Relaxed structures from a DFT study of Nb on W's site beside C on S's site in free-standing monolayer 2H-WS2

They can include metastable forms and reference structures, such as a clean host or a free molecule. Learned potentials proposed many of the starting structures, and made any amorphous part.

A slab (CNbS71W35, net moment 1 μB), relaxed in rev-vdW-DF2:
108
Lattice="19.0394 0 0 -9.5197 16.4886 0 0 0 19" pbc="T T F"
S 0 1.878 7.837
S 3.212 1.814 7.955
S 6.364 1.831 7.995
S 9.52 1.834 8.002
S 12.676 1.831 7.995
S 15.827 1.814 7.955
S -1.595 4.62 7.967
S 1.595 4.62 7.967
S 4.766 4.586 7.995
S 7.937 4.585 8.006
S 11.103 4.585 8.006
S 14.273 4.586 7.995
S -3.179 7.342 8
S 3.179 7.342 8
S 6.349 7.333 8.009
S 9.52 7.332 8.012
S 12.691 7.333 8.009
S 0 7.359 7.985
S -4.757 10.074 8.007
S -1.586 10.082 8.003
S 1.586 10.082 8.003
S 4.757 10.074 8.007
S 7.933 10.076 8.012
S 11.106 10.076 8.012
S -6.331 12.805 8.002
S -3.164 12.816 8.002
S 0 12.821 8.002
S 3.164 12.816 8.002
S 6.331 12.805 8.002
S 9.52 12.823 8.006
S -7.879 15.533 7.954
S 7.88 15.533 7.954
S -4.726 15.555 7.985
S -1.575 15.566 7.998
S 1.575 15.566 7.998
S 4.726 15.555 7.985
W 1.597 2.749 9.502
W 17.442 2.749 9.502
W 0 5.528 9.549
Nb -9.52 16.487 9.51
W -6.314 16.486 9.543
W 6.314 16.486 9.543
W 9.52 -0.001 9.578
W 4.764 2.745 9.556
W 7.936 2.749 9.578
W 11.103 2.749 9.578
W 14.276 2.745 9.556
W -3.169 5.504 9.563
W 3.169 5.504 9.563
W 6.346 5.497 9.579
W 9.52 5.499 9.585
W 12.694 5.497 9.579
W -4.759 8.247 9.584
W -1.587 8.249 9.575
W 1.587 8.249 9.575
W 4.759 8.247 9.584
W 7.933 8.245 9.588
W 11.106 8.245 9.588
W -6.339 10.986 9.585
W -3.17 10.99 9.583
W 0 10.993 9.581
W 3.17 10.99 9.583
W 6.339 10.986 9.585
W 9.52 10.996 9.584
W -7.914 13.737 9.566
W -4.748 13.732 9.574
W -1.582 13.737 9.579
W 1.582 13.737 9.579
W 4.748 13.732 9.574
W 7.914 13.737 9.566
W -3.159 16.484 9.57
W 3.159 16.484 9.569
C 0 1.939 10.384
S 3.151 1.825 11.112
S 6.343 1.83 11.143
S 12.697 1.83 11.143
S 15.888 1.825 11.112
S -1.565 4.565 11.112
S 1.565 4.565 11.112
S 4.751 4.573 11.141
S 14.289 4.573 11.141
S 0 7.333 11.148
S 9.52 12.842 11.143
S -7.902 15.587 11.122
S -4.748 15.574 11.14
S 4.748 15.574 11.14
S 7.902 15.587 11.122
S 9.52 1.832 11.155
S 7.931 4.579 11.157
S 11.109 4.579 11.156
S -3.168 7.325 11.152
S 3.168 7.325 11.152
S 6.344 7.326 11.159
S 9.52 7.329 11.163
S 12.696 7.326 11.159
S -4.754 10.074 11.163
S -1.584 10.075 11.158
S 1.584 10.075 11.158
S 4.754 10.074 11.163
S 7.933 10.08 11.161
S 11.107 10.08 11.161
S -6.336 12.823 11.152
S -3.168 12.823 11.156
S 0 12.823 11.158
S 3.168 12.823 11.156
S 6.336 12.823 11.152
S -1.583 15.571 11.154
S 1.583 15.571 11.154

A slab (CNbS161W80, net moment 1 μB), relaxed in r2SCAN+rVV10:
243
Lattice="28.5298 0 0 -14.2649 24.7075 0 0 0 19" pbc="T T F"
S 0 1.878 7.832
S 3.217 1.812 7.951
S 6.368 1.828 8
S 9.524 1.83 8.023
S 12.684 1.831 8.032
S 15.845 1.831 8.032
S 19.006 1.831 8.021
S 22.161 1.828 8
S 25.313 1.812 7.951
S -1.598 4.623 7.962
S 1.598 4.623 7.962
S 4.767 4.583 7.998
S 7.936 4.581 8.018
S 11.101 4.579 8.031
S 14.265 4.579 8.036
S 17.429 4.579 8.031
S 20.594 4.581 8.018
S 23.763 4.583 7.998
S -3.181 7.345 8.006
S 3.181 7.345 8.006
S 6.347 7.33 8.021
S 9.515 7.326 8.032
S 12.682 7.324 8.039
S 15.848 7.324 8.039
S 19.014 7.326 8.032
S 22.182 7.33 8.021
S 0 7.362 7.99
S -4.761 10.077 8.027
S -1.588 10.085 8.019
S 1.589 10.085 8.019
S 4.761 10.077 8.027
S 7.929 10.071 8.035
S 11.097 10.069 8.041
S 14.265 10.068 8.043
S 17.432 10.069 8.041
S 20.601 10.071 8.035
S -6.342 12.814 8.037
S -3.172 12.818 8.033
S 0 12.821 8.031
S 3.172 12.818 8.033
S 6.342 12.814 8.037
S 9.511 12.812 8.041
S 12.68 12.811 8.042
S 15.849 12.811 8.042
S 19.018 12.812 8.041
S -7.922 15.551 8.038
S -4.753 15.555 8.037
S -1.584 15.558 8.037
S 1.584 15.558 8.037
S 4.753 15.555 8.037
S 7.922 15.551 8.038
S 11.094 15.552 8.038
S 14.265 15.553 8.038
S 17.436 15.552 8.038
S -9.499 18.288 8.028
S -6.331 18.293 8.032
S -3.165 18.297 8.036
S 0 18.299 8.037
S 3.165 18.297 8.036
S 6.331 18.293 8.032
S 9.499 18.288 8.028
S 12.677 18.294 8.028
S 15.852 18.294 8.028
S -11.072 21.02 8.009
S -7.904 21.031 8.018
S -4.742 21.039 8.028
S -1.581 21.043 8.034
S 1.581 21.043 8.034
S 4.742 21.038 8.027
S 7.904 21.031 8.017
S 11.072 21.02 8.009
S 14.265 21.041 8.01
S -12.617 23.746 7.953
S 12.617 23.747 7.953
S -9.464 23.77 7.99
S -6.314 23.783 8.013
S -3.159 23.789 8.028
S 0 23.79 8.033
S 3.159 23.789 8.028
S 6.314 23.783 8.013
S 9.464 23.77 7.99
W 4.765 2.74 9.543
W 23.764 2.74 9.543
W 1.603 2.753 9.481
W 26.927 2.753 9.481
W 0 5.525 9.534
Nb -14.265 24.704 9.491
W -11.055 24.703 9.528
W 11.055 24.703 9.528
W 9.52 -0.001 9.586
W 12.683 0 9.595
W 15.847 0 9.595
W 19.01 -0.001 9.584
W 7.933 2.746 9.576
W 11.099 2.747 9.592
W 14.265 2.747 9.597
W 17.431 2.747 9.592
W 20.597 2.746 9.576
W -3.168 5.503 9.55
W 3.168 5.503 9.55
W 6.341 5.492 9.574
W 9.512 5.492 9.59
W 12.681 5.492 9.599
W 15.849 5.492 9.599
W 19.018 5.493 9.591
W 22.189 5.492 9.574
W -4.758 8.242 9.582
W -1.587 8.247 9.569
W 1.587 8.247 9.569
W 4.758 8.242 9.582
W 7.926 8.237 9.593
W 11.096 8.237 9.601
W 14.265 8.238 9.603
W 17.434 8.237 9.601
W 20.603 8.237 9.593
W -6.341 10.983 9.597
W -3.172 10.985 9.591
W 0 10.987 9.587
W 3.172 10.985 9.591
W 6.341 10.983 9.597
W 9.511 10.982 9.602
W 12.68 10.982 9.605
W 15.85 10.982 9.605
W 19.019 10.982 9.602
W -7.924 13.725 9.602
W -4.755 13.727 9.6
W -1.585 13.728 9.598
W 1.585 13.728 9.598
W 4.755 13.727 9.6
W 7.924 13.725 9.602
W 11.095 13.726 9.604
W 14.265 13.727 9.604
W 17.435 13.726 9.604
W -9.506 16.467 9.599
W -6.337 16.468 9.6
W -3.168 16.47 9.601
W 0 16.471 9.601
W 3.168 16.47 9.601
W 6.337 16.468 9.6
W 9.506 16.467 9.599
W 12.679 16.472 9.597
W 15.85 16.472 9.597
W -11.084 19.207 9.585
W -7.916 19.21 9.59
W -4.749 19.213 9.596
W -1.583 19.215 9.599
W 1.583 19.215 9.599
W 4.749 19.213 9.596
W 7.916 19.21 9.59
W 11.084 19.207 9.585
W 14.265 19.222 9.582
W -12.657 21.955 9.556
W -9.492 21.951 9.569
W -6.328 21.957 9.583
W -3.164 21.96 9.594
W 0 21.961 9.597
W 3.164 21.96 9.594
W 6.328 21.957 9.583
W 9.492 21.951 9.569
W 12.657 21.955 9.556
W -7.903 24.702 9.564
W 7.903 24.702 9.564
C 0 1.952 10.334
S 3.149 1.826 11.081
S 6.337 1.828 11.124
S 9.509 1.83 11.148
S 19.021 1.83 11.147
S 22.193 1.828 11.124
S 25.381 1.826 11.081
S -1.564 4.561 11.082
S 1.564 4.562 11.082
S 4.744 4.566 11.117
S 7.919 4.574 11.143
S 20.611 4.574 11.143
S 23.786 4.566 11.117
S -3.166 7.318 11.131
S 0 7.325 11.123
S 3.166 7.318 11.131
S 6.335 7.315 11.145
S 22.194 7.315 11.145
S -1.584 10.064 11.146
S 1.584 10.065 11.146
S 12.68 18.311 11.149
S 15.85 18.311 11.149
S -11.082 21.047 11.132
S -7.917 21.047 11.144
S 7.917 21.047 11.144
S 11.082 21.047 11.132
S 14.265 21.069 11.122
S -12.644 23.808 11.091
S -9.494 23.794 11.116
S -6.334 23.792 11.142
S 6.334 23.792 11.142
S 9.494 23.794 11.116
S 12.644 23.808 11.091
S 12.68 1.831 11.157
S 15.85 1.831 11.157
S 11.092 4.575 11.156
S 14.265 4.576 11.161
S 17.437 4.575 11.156
S 9.507 7.319 11.158
S 12.679 7.32 11.164
S 15.851 7.32 11.164
S 19.023 7.319 11.158
S -4.753 10.064 11.154
S 4.753 10.064 11.154
S 7.923 10.063 11.161
S 11.094 10.065 11.166
S 14.265 10.066 11.168
S 17.436 10.065 11.166
S 20.606 10.063 11.161
S -6.339 12.809 11.163
S -3.169 12.809 11.16
S 0 12.809 11.158
S 3.169 12.809 11.16
S 6.339 12.809 11.163
S 9.509 12.811 11.166
S 12.68 12.813 11.168
S 15.85 12.813 11.168
S 19.02 12.811 11.166
S -7.923 15.555 11.164
S -4.753 15.555 11.164
S -1.584 15.555 11.163
S 1.584 15.555 11.163
S 4.753 15.555 11.164
S 7.923 15.555 11.164
S 11.095 15.56 11.163
S 14.265 15.561 11.162
S 17.435 15.56 11.163
S -9.504 18.301 11.155
S -6.336 18.301 11.159
S -3.168 18.301 11.162
S 0 18.301 11.164
S 3.168 18.301 11.162
S 6.336 18.301 11.159
S 9.504 18.301 11.155
S -4.751 21.047 11.154
S -1.584 21.047 11.16
S 1.584 21.047 11.16
S 4.751 21.046 11.155
S -3.168 23.792 11.155
S 0 23.792 11.159
S 3.168 23.792 11.155

A slab (CNbS71W35, charge -1), relaxed in rev-vdW-DF2:
108
Lattice="19.0394 0 0 -9.5197 16.4886 0 0 0 19" pbc="T T F"
S 0 1.883 7.821
S 3.196 1.817 7.982
S 6.358 1.83 8.017
S 9.52 1.833 8.027
S 12.682 1.829 8.017
S 15.843 1.817 7.981
S -1.596 4.63 7.963
S 1.596 4.63 7.963
S 4.762 4.581 8.012
S 7.934 4.58 8.028
S 11.105 4.58 8.028
S 14.277 4.582 8.011
S -3.178 7.346 8.009
S 3.178 7.346 8.01
S 6.348 7.329 8.027
S 9.52 7.327 8.032
S 12.691 7.329 8.026
S 0 7.364 7.991
S -4.757 10.074 8.023
S -1.587 10.088 8.015
S 1.587 10.088 8.016
S 4.757 10.075 8.023
S 7.933 10.074 8.028
S 11.107 10.074 8.027
S -6.329 12.806 8.016
S -3.163 12.819 8.018
S 0 12.825 8.02
S 3.163 12.819 8.019
S 6.329 12.806 8.016
S 9.52 12.824 8.018
S -7.872 15.532 7.966
S 7.872 15.532 7.966
S -4.726 15.556 8.001
S -1.576 15.569 8.02
S 1.576 15.569 8.02
S 4.726 15.556 8.001
Nb 0 0.021 9.519
W -1.556 2.764 9.501
W 1.556 2.764 9.502
W 0 5.522 9.545
W 4.752 2.738 9.573
W 7.932 2.746 9.601
W 11.108 2.746 9.601
W 14.288 2.738 9.573
W -3.165 5.508 9.569
W 3.165 5.508 9.57
W 6.342 5.494 9.597
W 9.52 5.495 9.605
W 12.698 5.494 9.596
W -4.756 8.245 9.597
W 4.756 8.245 9.598
W 7.932 8.244 9.604
W 11.108 8.244 9.604
W -1.585 8.254 9.583
W 1.585 8.254 9.584
W -6.339 10.987 9.599
W -3.169 10.992 9.597
W 0 10.995 9.595
W 3.169 10.992 9.598
W 6.339 10.987 9.599
W 9.52 10.996 9.598
W -7.913 13.737 9.577
W -4.747 13.734 9.59
W -1.583 13.739 9.598
W 1.583 13.738 9.598
W 4.747 13.734 9.59
W 7.913 13.737 9.577
W -6.321 16.473 9.561
W -3.162 16.484 9.59
W 0 16.487 9.6
W 3.163 16.483 9.59
W 6.321 16.473 9.561
C 0.001 1.872 10.437
S 3.118 1.824 11.112
S 15.921 1.825 11.111
S -1.558 4.565 11.116
S 1.558 4.566 11.116
S 0 7.327 11.149
S -7.906 15.583 11.14
S 7.906 15.583 11.14
S 6.332 1.83 11.164
S 9.52 1.831 11.176
S 12.708 1.829 11.164
S 4.737 4.571 11.153
S 7.927 4.578 11.176
S 11.113 4.578 11.175
S 14.302 4.571 11.153
S -3.162 7.325 11.162
S 3.162 7.325 11.162
S 6.34 7.324 11.174
S 9.52 7.328 11.179
S 12.699 7.324 11.174
S -4.754 10.074 11.175
S -1.584 10.075 11.17
S 1.583 10.075 11.17
S 4.754 10.074 11.175
S 7.933 10.081 11.175
S 11.107 10.081 11.175
S -6.338 12.824 11.165
S -3.169 12.823 11.173
S 0 12.823 11.174
S 3.169 12.823 11.173
S 6.338 12.825 11.166
S 9.52 12.844 11.154
S -4.751 15.571 11.159
S -1.585 15.571 11.174
S 1.585 15.571 11.174
S 4.752 15.571 11.158

A slab (CNbS161W80, charge -1), relaxed in r2SCAN+rVV10:
243
Lattice="28.5298 0 0 -14.2649 24.7075 0 0 0 19" pbc="T T F"
S 0 1.885 7.808
S 3.197 1.815 7.976
S 6.358 1.826 8.023
S 9.519 1.829 8.05
S 19.011 1.829 8.05
S 22.172 1.826 8.023
S 25.332 1.815 7.976
S -1.597 4.632 7.957
S 1.597 4.631 7.957
S 4.761 4.58 8.013
S 7.932 4.576 8.042
S 20.598 4.576 8.042
S 23.769 4.58 8.013
S -3.179 7.349 8.014
S 3.179 7.349 8.014
S 6.346 7.326 8.039
S 22.184 7.326 8.04
S 0 7.367 7.992
S -4.76 10.079 8.043
S -1.588 10.092 8.029
S 1.588 10.092 8.029
S 4.76 10.079 8.043
S 0 12.827 8.046
S 3.172 12.823 8.05
S -9.498 18.289 8.047
S 9.498 18.289 8.047
S 12.677 18.294 8.043
S 15.853 18.294 8.043
S -11.071 21.021 8.023
S -7.903 21.032 8.037
S 7.903 21.032 8.037
S 11.071 21.021 8.023
S 14.265 21.042 8.021
S -12.613 23.747 7.961
S 12.613 23.747 7.961
S -9.467 23.771 8.006
S -6.316 23.784 8.038
S 6.317 23.784 8.038
S 9.467 23.771 8.006
S 12.683 1.83 8.062
S 15.847 1.83 8.062
S 11.098 4.576 8.06
S 14.265 4.576 8.065
S 17.431 4.576 8.06
S 9.514 7.322 8.057
S 12.681 7.321 8.066
S 15.849 7.321 8.066
S 19.016 7.322 8.057
S 7.928 10.069 8.056
S 11.097 10.066 8.065
S 14.265 10.065 8.068
S 17.433 10.066 8.065
S 20.602 10.069 8.056
S -6.341 12.815 8.057
S -3.172 12.823 8.05
S 6.341 12.815 8.057
S 9.511 12.81 8.062
S 12.68 12.809 8.065
S 15.85 12.809 8.065
S 19.019 12.81 8.062
S -7.921 15.552 8.058
S -4.752 15.558 8.058
S -1.584 15.562 8.057
S 1.584 15.562 8.057
S 4.752 15.558 8.058
S 7.921 15.552 8.058
S 11.093 15.551 8.058
S 14.265 15.551 8.057
S 17.437 15.551 8.058
S -6.33 18.295 8.054
S -3.165 18.3 8.059
S 0 18.303 8.061
S 3.165 18.3 8.059
S 6.33 18.295 8.054
S -4.742 21.04 8.052
S -1.581 21.045 8.06
S 1.581 21.045 8.06
S 4.742 21.04 8.052
S -3.16 23.79 8.056
S 0 23.791 8.062
S 3.16 23.79 8.056
Nb 0 0.021 9.497
W -1.555 2.764 9.478
W 1.555 2.764 9.478
W 0 5.52 9.526
W -11.066 24.692 9.545
W 11.066 24.692 9.545
W 12.682 -0.001 9.623
W 15.848 -0.001 9.623
W 4.747 2.735 9.56
W 7.923 2.743 9.601
W 11.095 2.744 9.62
W 14.265 2.745 9.626
W 17.435 2.744 9.62
W 20.606 2.743 9.601
W 23.783 2.735 9.56
W -3.161 5.506 9.555
W 3.161 5.506 9.555
W 6.334 5.489 9.592
W 9.507 5.489 9.616
W 12.679 5.49 9.627
W 15.851 5.49 9.627
W 19.023 5.489 9.616
W 22.196 5.489 9.592
W -4.753 8.242 9.596
W 4.753 8.242 9.596
W 7.922 8.235 9.614
W 11.094 8.235 9.626
W 14.265 8.235 9.63
W 17.436 8.235 9.626
W 20.608 8.235 9.614
W -1.585 8.252 9.576
W 1.585 8.252 9.575
W -6.339 10.983 9.616
W -3.17 10.988 9.605
W 0 10.991 9.598
W 3.17 10.988 9.605
W 6.339 10.983 9.615
W 9.509 10.98 9.624
W 12.679 10.981 9.629
W 15.85 10.981 9.629
W 19.021 10.98 9.624
W -7.923 13.725 9.623
W -4.754 13.728 9.619
W -1.585 13.731 9.615
W 1.585 13.731 9.615
W 4.754 13.728 9.619
W 7.923 13.725 9.623
W 11.094 13.726 9.625
W 14.265 13.726 9.625
W 17.436 13.726 9.625
W -9.506 16.468 9.618
W -6.336 16.469 9.62
W -3.168 16.472 9.622
W 0 16.473 9.622
W 3.168 16.472 9.622
W 6.336 16.469 9.62
W 9.506 16.468 9.618
W 12.679 16.472 9.615
W 15.851 16.472 9.615
W -11.085 19.209 9.601
W -7.916 19.211 9.61
W -4.75 19.214 9.619
W -1.583 19.216 9.624
W 1.583 19.216 9.624
W 4.75 19.214 9.619
W 7.916 19.211 9.61
W 11.085 19.209 9.601
W 14.265 19.221 9.595
W -12.658 21.957 9.565
W -9.493 21.953 9.586
W -6.33 21.957 9.606
W -3.165 21.96 9.62
W 0 21.961 9.625
W 3.165 21.96 9.62
W 6.33 21.957 9.606
W 9.493 21.953 9.585
W 12.658 21.957 9.565
W -7.91 24.701 9.585
W -4.749 24.705 9.611
W 4.749 24.705 9.612
W 7.91 24.701 9.585
C 0 1.874 10.402
S 3.111 1.824 11.08
S 6.319 1.827 11.144
S 22.211 1.827 11.144
S 25.419 1.824 11.08
S -1.555 4.56 11.083
S 1.555 4.56 11.083
S 4.726 4.565 11.129
S 23.804 4.565 11.129
S -3.156 7.317 11.14
S 0 7.319 11.123
S 3.157 7.317 11.14
S -11.087 21.051 11.147
S 11.087 21.051 11.146
S 14.265 21.073 11.131
S -12.652 23.805 11.111
S -9.503 23.793 11.136
S 9.503 23.793 11.136
S 12.652 23.805 11.111
S 9.5 1.829 11.173
S 12.677 1.83 11.186
S 15.853 1.83 11.186
S 19.03 1.829 11.173
S 7.909 4.571 11.165
S 11.087 4.574 11.183
S 14.265 4.575 11.189
S 17.442 4.574 11.184
S 20.621 4.571 11.165
S 6.327 7.313 11.163
S 9.501 7.317 11.181
S 12.677 7.319 11.19
S 15.853 7.319 11.19
S 19.028 7.317 11.181
S 22.203 7.313 11.163
S -4.748 10.063 11.168
S -1.582 10.064 11.156
S 1.582 10.064 11.156
S 4.749 10.063 11.168
S 7.919 10.062 11.181
S 11.092 10.065 11.189
S 14.265 10.066 11.192
S 17.438 10.065 11.189
S 20.611 10.062 11.181
S -6.337 12.809 11.182
S -3.167 12.81 11.176
S 0 12.81 11.173
S 3.167 12.81 11.176
S 6.337 12.809 11.182
S 9.508 12.811 11.187
S 12.679 12.814 11.189
S 15.851 12.814 11.189
S 19.022 12.811 11.187
S -7.923 15.556 11.184
S -4.753 15.555 11.184
S -1.584 15.555 11.183
S 1.584 15.555 11.183
S 4.753 15.555 11.184
S 7.923 15.556 11.183
S 11.095 15.561 11.181
S 14.265 15.563 11.18
S 17.435 15.561 11.182
S -9.507 18.304 11.173
S -6.338 18.302 11.18
S -3.169 18.301 11.185
S 0 18.301 11.187
S 3.169 18.301 11.185
S 6.338 18.302 11.18
S 9.507 18.304 11.173
S 12.681 18.313 11.165
S 15.849 18.313 11.165
S -7.922 21.048 11.165
S -4.754 21.047 11.179
S -1.585 21.046 11.187
S 1.585 21.046 11.187
S 4.754 21.047 11.179
S 7.922 21.048 11.165
S -6.341 23.791 11.165
S -3.171 23.792 11.182
S 0 23.792 11.187
S 3.171 23.792 11.182
S 6.341 23.791 11.165

A slab (CNbS71W35, charge -2, net moment 1 μB), relaxed in rev-vdW-DF2:
108
Lattice="19.0394 0 0 -9.5197 16.4886 0 0 0 19" pbc="T T F"
S 0 1.879 7.814
S 3.183 1.826 7.992
S 6.352 1.829 8.024
S 9.52 1.831 8.036
S 12.687 1.828 8.023
S 15.856 1.826 7.991
S -1.594 4.614 7.979
S 1.594 4.615 7.979
S 4.762 4.582 8.021
S 7.934 4.579 8.037
S 11.105 4.579 8.036
S 14.277 4.583 8.02
S -3.174 7.342 8.019
S 3.174 7.342 8.02
S 6.346 7.329 8.036
S 9.52 7.328 8.041
S 12.693 7.33 8.035
S 0 7.354 8.005
S -4.756 10.076 8.033
S -1.586 10.085 8.028
S 1.586 10.085 8.028
S 4.756 10.076 8.033
S 7.931 10.075 8.036
S 11.108 10.075 8.036
S -6.333 12.812 8.023
S -3.165 12.821 8.029
S 0 12.825 8.031
S 3.165 12.821 8.029
S 6.333 12.811 8.023
S 9.52 12.822 8.025
S -7.886 15.538 7.969
S 7.886 15.537 7.969
S -4.737 15.562 8.01
S -1.58 15.569 8.03
S 1.58 15.569 8.03
S 4.737 15.562 8.01
Nb 0 0.052 9.522
W -1.527 2.743 9.522
W 1.526 2.744 9.522
W 4.752 2.743 9.583
W 7.929 2.744 9.608
W 11.11 2.744 9.608
W 14.288 2.743 9.582
W -3.167 5.505 9.582
W 0 5.512 9.56
W 3.167 5.504 9.582
W 6.342 5.494 9.605
W 9.52 5.494 9.613
W 12.698 5.494 9.605
W -4.754 8.245 9.607
W 4.754 8.245 9.607
W 7.931 8.245 9.612
W 11.109 8.245 9.612
W -1.584 8.251 9.596
W 1.584 8.25 9.596
W -6.339 10.992 9.607
W -3.169 10.993 9.607
W 0 10.995 9.606
W 3.169 10.993 9.607
W 6.339 10.991 9.607
W 9.52 10.996 9.605
W -7.92 13.738 9.585
W -4.751 13.739 9.598
W -1.584 13.739 9.607
W 1.584 13.739 9.607
W 4.751 13.738 9.598
W 7.92 13.738 9.585
W -6.335 16.477 9.568
W -3.169 16.484 9.599
W 0 16.486 9.608
W 3.169 16.484 9.598
W 6.335 16.477 9.567
C 0 1.882 10.552
S 3.111 1.833 11.124
S 15.929 1.833 11.123
S -1.561 4.552 11.132
S 1.561 4.552 11.133
S 6.328 1.83 11.173
S 9.52 1.83 11.182
S 12.712 1.83 11.173
S 4.739 4.571 11.162
S 7.926 4.577 11.183
S 11.113 4.577 11.182
S 14.3 4.571 11.162
S -3.162 7.321 11.173
S 0 7.319 11.162
S 3.161 7.321 11.173
S 6.34 7.325 11.182
S 9.52 7.328 11.186
S 12.7 7.325 11.182
S -4.755 10.075 11.183
S -1.584 10.074 11.18
S 1.584 10.074 11.18
S 4.755 10.075 11.183
S 7.932 10.082 11.182
S 11.107 10.082 11.182
S -6.344 12.831 11.174
S -3.173 12.826 11.181
S 0 12.824 11.184
S 3.173 12.826 11.181
S 6.344 12.831 11.174
S 9.52 12.844 11.161
S -7.925 15.59 11.154
S -4.765 15.577 11.166
S -1.589 15.572 11.181
S 1.589 15.572 11.181
S 4.765 15.577 11.166
S 7.925 15.59 11.153
